First-principles data

formula	system	method	remark	net per-cycle Ru growth at 300 °C [atoms/nm²]
thermal ALD cycle [RuCl2(CO)3]2/purge/HCOOH/purge for Ru growth on Ru(0001)	doses: 10 Pa for 2 s then 100 Pa for 10 s, with 5 s purges	a mean-field microkinetic model on optB88-vdW//rev-vdW-DF2 (worse than guessing on published processes)	this model missed its lab check; the model has no sink for the precursor's carbon, so any that stays limits growth; self-limited growth	0.94